PET-OMat-S (machine-learned potential) gives Mo5B2As (space group I4/mcm) an E_f of -0.3 eV per atom.

SG4 predicts that Sn4PtS8Se2 (space group P3m1) (remark: doubtful: it includes the strain energy of another functional's geometry) has an E_f of -0.4 eV per atom.

DFT (PBEsol) gives FeCoPt6Ni6 intermetallic (space group Cm) an E_f of 0.0 eV per atom.

HSE06 hybrid DFT gives Y2La4C3Se3 (space group C2/m) an E_f of -1.2 eV per atom.

PET-MAD-S 1.6 (machine-learned potential) gives SrCaAg3 intermetallic (space group Cmcm) an E_f of -0.3 eV per atom.

rVV10 gives a two-dimensional crystal of calcium manganese bromide Ca2MnBr6 (space group C2/m) (1L nanosheet) an E_f of -1.8 eV per atom.

DFT (PBEsol) gives Au3Zn2Cu6 (space group C2/m) an E_f of -0.1 eV per atom.

DFT (PBEsol) predicts that Y6Bi3TeSe2 (space group C2/m) has an E_f of -1.3 eV per atom.